Calculated properties

At the r²SCAN+U level, VK3Si2O7 (space group Cmcm) shows an E_hull of 0.0 meV per atom and a density of 3.14 g cm⁻³. At the r²SCAN+rVV10 level, AlAu2BaSe4 (space group I222) shows a plasma energy of 2.17 eV, an rms Fermi velocity ⟨v_F²⟩^(1/2) of 3.85 ×10⁵ m/s, a resistivity–mean free path product (ρλ) of 43.2 ×10⁻¹⁶ Ω m², a smallest intraband plasma frequency of 2.13 eV, a highest plasma frequency ω_p in any direction of 2.22 eV and a resistivity × MFP along the best axis of 38.1 ×10⁻¹⁶ Ω m².